With HSE06 hybrid DFT, we obtain for Pb₂AcNaSeS₃ [Imm2] a volume of 27.5 Å³ per atom. With SG4, we obtain for BiAgRb₂Cl₆ (100) [I4/m] (film 11.0 angstroms in thickness) an ionization potential of 5.67 eV. Calculations on LuScGe2 [Pm] with HSE06 hybrid DFT yield an elastic Debye temperature of 349.6 K. Calculations on GaIn₄BAs₆ [Pm] with DFT (PBEsol) (remark: doubtful: the cell and its end members may not have kept one structure) yield an energy of mixing from In5BAs6 and Ga5BAs6 in the Pm structure of 11.00 meV/atom. Calculations on Sn₆AuNi [R3̄] with PET-OMat-S (machine-learned potential) yield a formation energy of -0.09 eV per atom. With HSE06 hybrid DFT, we obtain for Ga₂CuPt₄La [R3̄m] (remark: doubtful: it includes the strain energy of another functional's geometry) a formation energy of -0.86 eV per atom. Calculations on AlNiSc (101̄0) [P6̄2m] (film 11.8 angstroms in thickness) with DFT (PBEsol) yield a work function of 3.59 eV. With r2SCAN meta-GGA, we obtain for Zn on the Cu site in orthorhombic CuGeO₃ (sublattice concentration 1/6) (remark: not the ground state; doubtful: it includes the strain energy of another functional's geometry) a substitution energy of -1.66 eV. With N12, we obtain for Cl substituting for S (next to 1 Cu and 3 In) in CuInS2 [R3m] (1 in 14) a substitution energy of 0.94 eV. Calculations on SrNi2In2 [C2/m] with MACE-MPA-0 (machine-learned potential) yield a formation energy of -0.26 eV per atom. Calculations on AuKBr₃ [C2/m] with DFT (PBEsol) yield a lowest optical phonon at the zone centre (negative if imaginary) of 23.57 cm⁻¹. Calculations on a 2D form of ScPS₄ [P1̄] (1-layer slab) with rVV10 yield a cleavage energy of 0.31 J/m². With r2SCAN meta-GGA, we obtain for a neutral Ti monovacancy in TiBaLi₂O₄ [I4̄2m] (32-site supercell) (remark: doubtful) a net spin moment of the cell of 4 μB and a largest spin moment on one atom of 0.719 μB. Calculations on a neutral Kr interstitial in AgCd2AlSe4 [I-42m] (32-atom cell) with DFT (PBEsol) yield a computed widest gap near the Fermi level of 0.386 eV and a computed gap between filled and empty levels of 0.386 eV. Calculations on CuRhCa₃ (001) [Pmmn] (film 12.9 angstroms in thickness) with optB88-vdW (remark: doubtful: it includes the strain energy of another functional's geometry) yield a surface energy of 0.69 J/m². With r2SCAN meta-GGA, we obtain for RuCo2NiPtAl5 [Amm2] a density of states within about 0.4 eV of the Fermi level of 0.414 states/eV per atom and an energy of mixing from RuCo2Ni2Al5 and RuCo2Pt2Al5 in the Amm2 structure of 16.75 meV/atom. Calculations on a neutral C self-interstitial in Ti₆CO₂ [Pnnm] (36-site supercell) with SOGGA (remark: doubtful: a label or description may not fit the structure that was computed) yield a density of states within about 0.4 eV of the Fermi level of 0.693 states/eV per atom. Calculations on the (11-20) surface of AgSn2Sb [R-3m] (4.2 Å film) with DFT (PBEsol) yield a work function of 4.49 eV. Calculations on Cl on the S site (site 3 of 3) in PtBa₆S₅ [C2/m] (sublattice concentration 1/15) with AM05 (remark: doubtful: it includes the strain energy of another functional's geometry) yield a substitution energy of 0.18 eV. With r2SCAN meta-GGA, we obtain for K₄HClBr₂ [P2/m] a computed widest gap near the Fermi level of 4.325 eV and a computed gap between filled and empty levels of 4.325 eV. Calculations on Pd on the Nb site in δ′-NbN [P6₃/mmc] (sublattice concentration 1/18) with HSE06 hybrid DFT yield a density of states within about 0.4 eV of the Fermi level of 0.131 states/eV per atom. Calculations on Y2Sb [P4/nmm] with r²SCAN+SOC (remark: doubtful: it includes the strain energy of another functional's geometry) yield a formation energy of -0.99 eV per atom. Calculations on a 2D form of ZnPbSeTe [P3m1] (1-layer slab) with DFT-LDA yield a computed band gap of 1.26 eV. With DFT (PBEsol), we obtain for Ca₃La₆BC₂Sn₃ [C2/m] a computed band gap of 0.00 eV. Calculations on Cr₇Mo₆ (101̄1) [R3̄m] (film 12.3 angstroms in thickness) with r2SCAN meta-GGA yield a work function of 4.23 eV. With DFT (PBEsol), we obtain for I on the S site (2-fold site) in ordered In₀.₅Al₀.₅S [C2/m] (sublattice concentration 1/16) (remark: doubtful) a substitution energy of 0.66 eV. With r²SCAN+SOC, we obtain for La2Au4ZnGa3 [C222] a density of states within about 0.4 eV of the Fermi level of 0.518 states/eV per atom. Calculations on AlCrSe₃ [Cmc2₁] with vdW-DF-cx yield a net magnetic moment of 0.60 μB per atom. Calculations on a neutral Pd monovacancy (site 2 of 3) in NiPd₃Si₄ [Pm] (32-site supercell) with MS0 yield a density of states within about 0.4 eV of the Fermi level of 0.280 states/eV per atom. With r2SCAN meta-GGA, we obtain for CaIn2Ga2 [I4/mmm] a formation energy of -0.35 eV per atom. Calculations on Mg substituting for Sn in pyrite-type SnO2 [Pa-3] (1 in 16) with r2SCAN meta-GGA (remark: doubtful) yield a substitution energy of 2.03 eV. With HSE06 hybrid DFT, we obtain for a neutral Al-on-Mo antisite in Ti4MoAl3 [P4/mmm] (32-atom cell) a density of states within about 0.4 eV of the Fermi level of 0.579 states/eV per atom.